When the (001) surface of WRh4Pt4 (space group I4/mmm) (7.8 Å film) is calculated with optPBE-vdW (remark: doubtful: it includes the strain energy of another functional's geometry), the surface energy σ is 2.47 J m⁻².
When Hg substituting for Zn in Ni6Zn2N (space group P4/mmm) (1 in 8) is calculated with PBEsol, the substitutional energy is 1.02 eV.
We ran PBEsol on a neutral O monovacancy (next to 2 Mg and 2 Zn) in Mg2CdZn2O5 (space group No. 5) (30-atom cell, from the pure elements) and found that its energy of formation is 4.69 eV.
When Ca2V3O8 (space group No. 12) is calculated with HSE06, the volume is 12.0 Å³ per atom.
We ran r2SCAN on SnPb3F12 (space group No. 123) and found that its orientationally averaged effective hole mass (harmonic average) is 0.855 mₑ and its excess enthalpy over a mechanical mixture of Fm-3m SnF3 and Fm-3m PbF3 is -121.3 meV/atom.
When B2 PdCu (space group Pm-3m) is calculated with HLE17, the density of electronic states g(E) within roughly 0.4 eV on either side of the Fermi level is 0.326 states/eV per atom.
In experiments on CsH (Fm-3m), the band gap is 4.4 eV (at zero pressure). When a neutral Cs monovacancy in caesium hydride (CsH) (space group No. 194) (36-atom cell) is calculated with HSE06, the computed largest gap near E_F is 3.192 eV and the computed HOMO-LUMO gap is 0.000 eV.
When a sheet of NiTa2F12 (space group No. 2) (2 layers) is calculated with HSE03, the computed E_gap is 6.02 eV.
We ran r2SCAN on the (10-10) surface of SrMgGa4 (space group No. 191) (11.8 Å film) (remark: doubtful) and found that its density of electronic states g(E) within roughly 0.2 eV on either side of the Fermi level is 0.371 states/eV per atom.
When SbP3 (space group R3) is calculated with HSE06, the c44 is 37.83 GPa, the polycrystalline Poisson's ratio ν (Hill average) is 0.258, the longitudinal wave speed c_L in a polycrystal is 4.009 km s⁻¹, the speed of sound (shear waves, polycrystal) is 2.289 km s⁻¹ and the θ_D from the mean sound velocity is 267.6 K.
We ran HSE03+SOC on neutral H in an interstitial position in NaSrTa2O6 (space group No. 65) (30-atom cell) and found that its density of electronic states g(E) within roughly 0.4 eV on either side of the Fermi level is 0.141 states/eV per atom.
When a neutral As-on-Ga antisite (site 4 of 6) in In2Ga6P3As5 (space group No. 1) (32-atom cell, from the pure elements) is calculated with r²SCAN+D3(BJ)+SOC (remark: doubtful: it includes the strain energy of another functional's geometry), the energy of formation is 2.43 eV.
When Ga7N3As4 (space group R3) is calculated with HSE06, the computed largest gap near E_F is 1.267 eV and the computed HOMO-LUMO gap is 1.267 eV.
We ran r2SCAN on indium monoantimonide (InSb) (space group No. 63) and found that its a-axis lattice constant is 6.074 Å, its b is 6.161 Å and its c-axis lattice parameter is 18.42 Å.
We ran TASK on BaAg3Te3 (space group No. 148) and found that its density of electronic states g(E) within roughly 0.4 eV on either side of the Fermi level is 0.588 states/eV per atom.
When Zr5RhZn4 (space group No. 123) is calculated with PBEsol, the computed E_gap is 0.00 eV.
We ran PBEsol on the (101) surface of Ti3CoPd2 (space group No. 123) (10.8 Å film) and found that its average distance from each atom to its closest neighbor is 2.551 Å, its vertical distance between the film's topmost and bottommost nuclei is 10.00 Å and its shortest nearest-neighbor distance is 2.288 Å.
When InCoTiS3 (space group No. 11) is calculated with PBEsol+DMFT, the largest long-lived d-shell local moment in the paramagnetic state is 1.143 μ_B and the maximum instantaneous local moment of a d shell is 1.705 μ_B.
We ran HSE06 on the (010) surface of Cd2SeTe (space group Cm) (8.9 Å film) and found that its surface energy σ is 0.21 J m⁻².
We ran HSE06 on the (11-20) surface of BaRhBiO6 (space group No. 149) (8.1 Å film) and found that its E_vac − E_CBM is 5.67 eV.
We ran SOGGA on a neutral N monovacancy (next to 3 Al, 2 Sc and 1 Y) in YScAl2N4 (space group No. 12) (32-atom cell, from the pure elements) (remark: doubtful: it includes the strain energy of another functional's geometry) and found that its energy of formation is 3.64 eV.
We ran r2SCAN on the (100) surface of Ag4ZnIn2 (space group No. 12) (11.9 Å film) and found that its surface energy σ is 0.77 J m⁻².
We ran HSE06 on a neutral Pt monovacancy in LaPtCu4 (space group No. 216) (24-atom cell, from the pure elements) (remark: doubtful: it includes the strain energy of another functional's geometry) and found that its energy of formation is 2.24 eV.
We ran LDA on Ag6AsPSe8 (space group No. 6) (remark: doubtful: the gap is so narrow that the bands may be crossed or inverted) and found that its computed E_gap is 0.03 eV.
We ran HSE06 on the (110) surface of Pd2InAl (space group No. 123) (17.3 Å film) (remark: doubtful: it includes the strain energy of another functional's geometry) and found that its surface energy σ is 1.13 J m⁻².
When Zr2AsN (space group No. 123) is calculated with PET-OMat-S (machine-learned potential) (remark: without LO-TO splitting), the highest Γ-point phonon frequency is 351 cm^-1.
We ran r²SCAN+SOC on TaV2Si6 (space group No. 21) and found that its density of electronic states g(E) within roughly 0.4 eV on either side of the Fermi level is 0.379 states/eV per atom.
We ran rVV10 on Mo2Se3S (space group No. 2) and found that its volume is 21.5 Å³ per atom.
When Ca2CdPAs (space group Cmc21) is calculated with PET-MAD-S 1.6 (machine-learned potential), the compression modulus is 49 GPa.
When the (100) surface of Y2InSn2 (space group P4/mbm) (7.7 Å film) is calculated with LDA (remark: doubtful), the density of electronic states g(E) within roughly 0.2 eV on either side of the Fermi level is 0.526 states/eV per atom.
We ran r²SCAN+SOC on the (010) surface of Ta3V2Mo3 (space group Immm) (6.7 Å film) (remark: doubtful: it includes the strain energy of another functional's geometry) and found that its surface energy σ is 2.86 J m⁻².
When the (100) surface of Cu5Zn2Al (space group I4/mmm) (3.7 Å film) is calculated with PBEsol (remark: doubtful), the work function is 4.37 eV.